| Compound | Functional | Remark | Result |
|---|---|---|---|
| TaS₂(0001)/MgTe₂O₅(110) junction | r2SCAN+rVV10 | - | shortest nearest-neighbour distance across the interface 2.97 Å; interface dipole (ID) -0.0792 eV |
| VS₄(111̄)/BeO(101̄0) junction | r2SCAN+rVV10 with HSE06 band edges | - | valence band offset (VS₄ relative to BeO) 2.79 eV; conduction band offset (VS₄ relative to BeO) -5.24 eV |
| MgSTe (Te content 62.5%)/ZnTe interface grown on GaSb(001) | HSE06 + SOC | - | conduction band offset (ZnTe relative to MgS₀.₃₇₅Te₀.₆₂₅) -0.00388 eV; valence band offset (MgS₀.₃₇₅Te₀.₆₂₅ relative to ZnTe) -0.806 eV; calculated band gap Eg of MgS₀.₃₇₅Te₀.₆₂₅ 2.77 eV; calculated band gap Eg of ZnTe 1.96 eV |
| CaF₂(110)/BaSiN₂(010) junction | r2SCAN+rVV10 | - | ideal work of separation (W_sep) 0.603 J/m²; shortest nearest-neighbour distance across the interface 2.73 Å; interface dipole (ID) 0.799 eV |
| F-43m ZnSe(110) on F-43m LiZnP(110) | r2SCAN+rVV10 | - | ideal work of separation (W_sep) 1.30 J/m²; shortest nearest-neighbour distance across the interface 2.37 Å; interface dipole (ID) 0.800 eV |
| Cu in the Ag matrix (T = 700 K) | r²SCAN | - | free energy change per solute atom on segregation from the bulk to grain boundaries -0.196 eV; grain boundary segregation energy for the lowest-energy site -0.310 eV; misfit volume ΔV -5.38 Å3 |
| Fm-3m Pd(100) on Pnma Ca2GeO4(010) | r2SCAN+rVV10 with HSE06 band edges | this method failed a lab check: a barrier's change between two metals on one substrate | φBn 1.96 eV; φBp 3.49 eV |
| K₀.₅Ag₀.₅SbO₃/KNbO₃ interface grown on AgNbO₃(001) | a dielectric-dependent hybrid + SOC | this method failed a lab check: barrier for electrons | conduction band offset (KNbO₃ relative to K₀.₅Ag₀.₅SbO₃) 1.39 eV |
| Ti₆O(101̄1)/CuAl(112̄) junction | r2SCAN+rVV10 | - | ideal work of separation (W_sep) 3.67 J/m²; shortest nearest-neighbour distance across the interface 2.40 Å; contact potential across the interface -0.771 eV |
| In₀.₁₈₇₅Ga₀.₈₁₂₅As₀.₁₈₇₅P₀.₈₁₂₅/GaAsP (P content 43.75%) interface grown on GaAs(001) | HSE06 + SOC | - | conduction band offset (GaAs₀.₅₆₂₅P₀.₄₃₇₅ relative to In₀.₁₈₇₅Ga₀.₈₁₂₅As₀.₁₈₇₅P₀.₈₁₂₅) -0.0259 eV; valence band offset (In₀.₁₈₇₅Ga₀.₈₁₂₅As₀.₁₈₇₅P₀.₈₁₂₅ relative to GaAs₀.₅₆₂₅P₀.₄₃₇₅) -0.168 eV; calculated band gap Eg of In₀.₁₈₇₅Ga₀.₈₁₂₅As₀.₁₈₇₅P₀.₈₁₂₅ 1.87 eV; calculated band gap Eg of GaAs₀.₅₆₂₅P₀.₄₃₇₅ 1.67 eV |
| Gd₃Si₅ contact to Si(110) | r²SCAN | - | interface energy per unit area 0.973 J/m² |
| Fm-3m Pt(110) on F-43m ZnS(110) | r2SCAN+rVV10 | - | shortest nearest-neighbour distance across the interface 2.28 Å; interface dipole (ID) 0.902 eV |
| SrS₂(001)/BaSnO₃(110) junction, coincidence cell 4 | r2SCAN+rVV10 with HSE06 band edges | - | valence band offset (SrS₂ relative to BaSnO₃) 2.87 eV; conduction band offset (SrS₂ relative to BaSnO₃) 2.66 eV |
| MnAl(101)/HfH₂(101) junction | r2SCAN+rVV10 | - | ideal work of separation (W_sep) 2.55 J/m²; shortest nearest-neighbour distance across the interface 1.87 Å; contact potential across the interface 1.01 eV |
| Im-3m Mo(100) on P63/mmc BaNiO3(10-10) | r2SCAN+rVV10 | - | shortest nearest-neighbour distance across the interface 1.76 Å; interface dipole (ID) 1.47 eV |
| P-4m2 CdZnTe2(100) [zincblende (110)] on Fm-3m CaF2(110) | r2SCAN+rVV10 | - | ideal work of separation (W_sep) 0.267 J/m²; shortest nearest-neighbour distance across the interface 2.24 Å; interface dipole (ID) 1.14 eV |
| Mg₂PN₃(100) with a Bi(011̄2) overlayer | r2SCAN+rVV10 with HSE06 band edges | this method failed a lab check: a barrier's change between two metals on one substrate | φBn 4.01 eV; φBp 1.14 eV |
| Pt(100)/TlInSe₂(110) junction | r2SCAN+rVV10 | - | shortest nearest-neighbour distance across the interface 2.41 Å; interface dipole (ID) 2.17 eV |
| vertical MgBr₂/PdS₂ heterostructure of monolayers | r2SCAN+rVV10 with HSE06 band edges | - | conduction band offset (MgBr₂ relative to PdS₂) 1.77 eV |
| TiAl(101)/Y₆WO₁₂(101̄1) junction | r2SCAN+rVV10 | - | shortest nearest-neighbour distance across the interface 1.81 Å; interface dipole (ID) 1.30 eV |
| ZrN(100)/BaCO₃(001) junction | r2SCAN+rVV10 | this method failed a lab check: work of separation | ideal work of separation (W_sep) 0.626 J/m² |
| ZnS0.25Se0.5625Te0.1875/Zn0.5Cd0.5S0.9375Te0.0625 on ZnSe(110) | HSE06 + SOC | - | conduction band offset (Zn₀.₅Cd₀.₅S₀.₉₃₇₅Te₀.₀₆₂₅ relative to ZnS₀.₂₅Se₀.₅₆₂₅Te₀.₁₈₇₅) -0.380 eV; valence band offset (ZnS₀.₂₅Se₀.₅₆₂₅Te₀.₁₈₇₅ relative to Zn₀.₅Cd₀.₅S₀.₉₃₇₅Te₀.₀₆₂₅) 0.510 eV; calculated band gap Eg of ZnS₀.₂₅Se₀.₅₆₂₅Te₀.₁₈₇₅ 2.08 eV; calculated band gap Eg of Zn₀.₅Cd₀.₅S₀.₉₃₇₅Te₀.₀₆₂₅ 2.21 eV |
| DyH₂(111)/InSb(110) junction | r2SCAN+rVV10 | - | shortest nearest-neighbour distance across the interface 2.87 Å; interface dipole (ID) -1.33 eV |
| K₂O(111)/SnSe₂(0001) junction | r2SCAN+rVV10 with HSE06 band edges | - | valence band offset (K₂O relative to SnSe₂) 0.444 eV; conduction band offset (K₂O relative to SnSe₂) 2.39 eV |